Calculated properties

DFT-LDA gives Rh3Sn (P63/mmc) a N(E) within ~0.4 eV of E_F of 0.923 states/eV per atom.
DFT (PBEsol) gives Ni replacing Co (Ni_Co) in tetragonal TaNbRu5Co (P4/mmm) (on 1 of 4 sublattice sites) a N(E) within ~0.4 eV of E_F of 1.079 states/eV per atom.
WC gives tetragonal ZrPt5Zn4 (P4/mmm) a N(E) within ~0.4 eV of E_F of 0.360 states/eV per atom.
DFT (PBEsol) predicts that neutral La on the Rh site (La_Rh) (6-fold site) in monoclinic La3Rh7Au2 (C2/m) (supercell size: 36 atoms) has a N(E) within ~0.4 eV of E_F of 0.740 states/eV per atom.
rMS-RPBEl gives B11 TiAg a N(E) within ~0.4 eV of E_F of 0.531 states/eV per atom.
DFT (PBEsol) predicts that a neutral Au vacancy (V_Au) in tetragonal TiAuIn2 (P4/mmm) (supercell size: 32 atoms) has a N(E) within ~0.4 eV of E_F of 0.598 states/eV per atom.
DFT (PBEsol) gives trigonal Sc3Co8Sn (P3m1) a N(E) within ~0.4 eV of E_F of 1.205 states/eV per atom, a spin polarization near the Fermi level of -34.22 % and a largest on-site spin moment of 0.987 μB.
HSE06 hybrid DFT gives Fe replacing Ni (Fe_Ni) (site 3 of 3) in orthorhombic Ca2IrNi4Sb3 (C222) (on 1 of 12 sublattice sites) a N(E) within ~0.4 eV of E_F of 0.417 states/eV per atom, a spin polarization near the Fermi level of -6.31 %, a total magnetic moment per cell of 7.536 μB and a largest on-site spin moment of 3.189 μB.
vdW-DF2 predicts that Hf replacing vanadium (Hf_V) in Cr3Si-type V3Pt (4.17% Hf substitution) has a N(E) within ~0.4 eV of E_F of 1.362 states/eV per atom.
r²SCAN+rVV10 gives tetragonal NbRhPtCu (I-4m2) a N(E) within ~0.4 eV of E_F of 0.401 states/eV per atom.
DFT (PBEsol) predicts that LaYAuZn (P4mm) has a N(E) within ~0.4 eV of E_F of 0.879 states/eV per atom.
DFT (PBEsol) predicts that Li substituting for Pt in orthorhombic PtSi (Pnma) (1 in 16) has a N(E) within ~0.4 eV of E_F of 0.248 states/eV per atom.
HISS gives trigonal Co3Pd2Ni3 (P3m1) (remark: doubtful: the cells may be in different spin or electronic states, so their differences needn't come from the stated change) a N(E) within ~0.4 eV of E_F of 0.296 states/eV per atom, a spin polarization near the Fermi level of -26.92 % and a largest on-site spin moment of 2.116 μB.
DFT (PBEsol) predicts that P replacing Pt (P_Pt) in moncheite (PtTe2) (on 1 of 9 sublattice sites) (remark: doubtful) has a N(E) within ~0.4 eV of E_F of 0.392 states/eV per atom.
r2SCAN meta-GGA gives Mo replacing Ta (Mo_Ta) in tetragonal TaPt9Cu2 (P4/mmm) (on 1 of 4 sublattice sites) a N(E) within ~0.4 eV of E_F of 0.842 states/eV per atom.
HISS gives a neutral Ag vacancy (V_Ag) in rhombohedral AgSb3 (R-3m) (supercell size: 52 atoms) a N(E) within ~0.4 eV of E_F of 0.426 states/eV per atom.
vdW-DF-C09 gives Ir substituting for Co in ZrCoNiSn (F-43m) (1 in 8) a N(E) within ~0.4 eV of E_F of 0.905 states/eV per atom.
r2SCAN meta-GGA predicts that tetragonal YCuMnGe2 (I-4m2) has a N(E) within ~0.4 eV of E_F of 0.376 states/eV per atom, a spin polarization near the Fermi level of -33.79 % and a largest on-site spin moment of 3.647 μB.
v2-sregTM gives trigonal TiPt2S2Se4 (P-3m1) a N(E) within ~0.4 eV of E_F of 0.320 states/eV per atom.
DFT (PBEsol) gives a neutral Ni-on-Fe antisite in FePt3Ni2 (Cmmm) (36-atom cell) a N(E) within ~0.4 eV of E_F of 1.227 states/eV per atom, a spin polarization near the Fermi level of -30.57 %, a total magnetic moment per cell of 30.31 μB and a largest on-site spin moment of 3.065 μB.
r²SCAN+rVV10 gives Pt substituting for Ir in Ir3Sn7 (Im-3m) (1 in 12) a N(E) within ~0.4 eV of E_F of 0.292 states/eV per atom.
DFT (PBEsol) predicts that a neutral O interstitial in Mg3Pd (P63cm) (24-atom cell) has a N(E) within ~0.4 eV of E_F of 0.386 states/eV per atom.
TM predicts that In substituting for Ta (11-fold site) in Ta5Si3 (Fmmm) (1 in 20) has a N(E) within ~0.4 eV of E_F of 0.356 states/eV per atom.
r2SCAN meta-GGA predicts that Ge replacing In (Ge_In) in tetragonal Ca2IrInN (P4/mmm) (on 1 of 6 sublattice sites) has a N(E) within ~0.4 eV of E_F of 0.459 states/eV per atom.
DFT-LDA predicts that tetragonal BaMgPt2In (I-4m2) has a N(E) within ~0.4 eV of E_F of 0.469 states/eV per atom.
r²SCAN+D3(BJ) predicts that a neutral Ti vacancy (Vac_Ti) in orthorhombic Ti2VSi6 (C222) (supercell size: 36 atoms) has a N(E) within ~0.4 eV of E_F of 0.371 states/eV per atom.
vdW-DF2 predicts that I substituting for Se (5-fold site) in Pd3Se4 (P-1) (1 in 20) has a N(E) within ~0.4 eV of E_F of 0.504 states/eV per atom.
sX-LDA gives a neutral Sr vacancy (V_Sr) in tetragonal Sr2AuZn4Al3 (P-4m2) (supercell size: 40 atoms) a N(E) within ~0.4 eV of E_F of 0.384 states/eV per atom.
DFT (PBEsol) predicts that a neutral Ba vacancy (V_Ba) in cubic BaPdP (P2_13) (supercell size: 24 atoms) has a N(E) within ~0.4 eV of E_F of 0.432 states/eV per atom.
HSE06 hybrid DFT predicts that Zr replacing Ca (Zr_Ca) in hexagonal Ca2Mg3Ir (P6_3/mmc) (on 1 of 12 sublattice sites) has a N(E) within ~0.4 eV of E_F of 0.495 states/eV per atom.
DFT (PBEsol) predicts that a neutral Cu vacancy (site 5 of 5) in Pt2NiAgCu8 (P2/m) (24-atom cell) has a N(E) within ~0.4 eV of E_F of 0.615 states/eV per atom.
DFT-LDA gives Au substituting for Pt in HfPtNi4 (F-43m) (1 in 4) a N(E) within ~0.4 eV of E_F of 1.105 states/eV per atom.